Simulation summary

niobium trialuminide [I4/mmm], randomly distributed Nb vacancies, D0₂₂ structure, 6.2 defects per 100 lattice sites, i.e. 25% of the Nb sublattice, static lattice, directionally averaged / LDA + Kubo-Greenwood on PBEsol geometries (remark: not checked against measurements; the true value may be far higher, owing to localization; may be somewhat high, as the method gives the perfect crystal a resistivity too; the host has few or slow carriers, so it may be off severalfold) / residual resistivity: 336 μΩ cm / residual resistivity per defect concentration: 54 μΩ cm per % of sites
zinc selenide [F-43m], As_Se at the ISF on the (111) plane, defect charge of -1 / HSE06 on r2SCAN geometries (remark: not checked against measurements) / segregation energy (on the site nearest the fault plane, negative if bound, from the side of the polar fault on which the guest's energy is lower): 0.020 eV / segregation energy (on the lowest site near the fault, negative if bound, from the side of the polar fault on which the guest's energy is lower): 0.002 eV
neutral Ni atom interacting with a neutral Cu atom in vacuum, lowest-energy state found, with respect to the isolated atoms / scalar-relativistic MP2 (remark: not checked against measurements; less sure, as one determinant describes the pair poorly) / interaction energy (1.2 Å apart): 29.75 eV
Σ13[001](510) symmetrical tilt grain boundary in FCC silver / RPBE (remark: the same calculation in r2SCAN missed its lab check) / grain boundary energy: 0.434 J/m²
dissociative attachment process e + AlClI → I + AlCl⁻ in the gas phase / B2GP-PLYP-D3(BJ)//ωB97X-D3(BJ) (remark: not checked against measurements) / thermochemical threshold energy at 0 K: 1.52 eV
hydroxylated monoclinic ZrO2(-111), with 4.5 bridging OH per nm², reaction O-H* + Hf(NMe2)4 → O-Hf(NMe2)3* + HNMe2 (Hf(NMe2)4 = tetrakis(dimethylamido)hafnium) at a full inhibitor layer of acetylacetone (enol) (bound by Hacac + OH* → C5H7O2* + H2O; 3.0 per nm²), 1.33 nm² cell / r2SCAN+rVV10 (remark: an unconfirmed saddle) / Bader charge of the reacting O atom at the transition state: -1.27 e / Bader charge of the reacting H atom at the transition state: 0.46 e / Bader charge of the reacting Hf atom at the transition state: 2.44 e / Bader charge of the reacting N atom at the transition state: -1.22 e
reaction Si2H6* → 2 SiH3* on Si-terminated tetragonal MoSi2(112) precovered with 16.9 Si per nm², 1.24 nm² of surface per periodic cell / optB88-vdW//rev-vdW-DF2 (remark: not checked against measurements; the surface itself rearranges; the layer rearranges into a lower form than its reference; the layer has a lower arrangement that the search missed) / reaction energy (each species adsorbed separately): -1.44 eV
reaction Ru(acac)2(CO)2* → Ru(CH3C(O)CHC(CH2)O)(acac)(CO)2* + H* on Ru(0001) precovered with 7.5 H per nm², 1.59 nm² cell, acac: acetylacetonate / harmonic transition-state theory on RPBE//rev-vdW-DF2 (remark: may be too fast, as any rise to the separated fragments isn't counted; the reactant is unbound in this method, so this means little) / log10 of the forward rate constant in s⁻¹ (200 °C): 11.5 / log10 of the forward rate constant in s⁻¹ (300 °C): 11.8 / log10 of the forward rate constant in s⁻¹ (400 °C): 12.0
reaction Ir(acac)(CO)2* + H* → Ir(CO)2* + Hacac* on Ir(211), Hacac: acetylacetone (enol), acac: acetylacetonate / r2SCAN+rVV10//rev-vdW-DF2 (remark: this method puts whole depositions too far uphill) / reaction energy (each species adsorbed separately): -0.02 eV
zinc blende gallium phosphide [F-43m], aluminum incorporated on the gallium sublattice (Al_Ga), with 1 × 10²⁰ cm⁻³ of charge-neutral defects / PBEsol (partly with r2SCAN force constants) + T-matrix and Boltzmann transport (remark: the same calculation in r2SCAN missed its lab check) / lattice thermal conductivity at 300 K (free paths limited by boundaries to 20 nm): 7.21 W/(m K) / lattice thermal conductivity at 300 K (free paths limited by boundaries to 100 nm): 17.6 W/(m K) / lattice thermal conductivity at 300 K (free paths limited by boundaries to 1000 nm): 41.9 W/(m K)
gaseous Nb(NH2)4, name: tetraamidoniobium / binary-encounter-Bethe (BEB) theory on Hartree-Fock orbitals with an ωB97M-V threshold (remark: not checked against measurements; Hartree-Fock's electronic state may differ from DFT's) / total electron-impact ionization cross section at 8 eV: 0.226 Å² / total electron-impact ionization cross section at 10 eV: 0.491 Å² / total electron-impact ionization cross section at 12 eV: 1.35 Å² / total electron-impact ionization cross section at 15 eV: 2.98 Å² / total electron-impact ionization cross section at 20 eV: 6.22 Å² / total electron-impact ionization cross section at 30 eV: 10.7 Å²
NiCl2(10-14), reaction Ni* + 2 Cl* + 2 HI(g) → Ni vacancy + NiI2(g) + 2 HCl(g) at a top Ni atom (originally bonded to 5 Cl), 1.44 nm² cell / ωB97M-V//r2SCAN+rVV10 (remark: r2SCAN+rVV10 missed its lab check on which materials etch) / overall reaction energy per atom removed: 3.10 eV